First-principles data

Calculations on Pd6Au3In2Sb (Immm) with PET-MAD-S 1.6 (machine-learned potential) yield a bulk elastic modulus of 127 GPa. Calculations on an indium atom occupying a magnesium lattice site in double perovskite Ba2MgUO6 (substituted fraction x = 1/4) with r2SCAN yield a total magnetic moment per cell of 1 μB and a highest spin moment of any atom of 0.305 μB.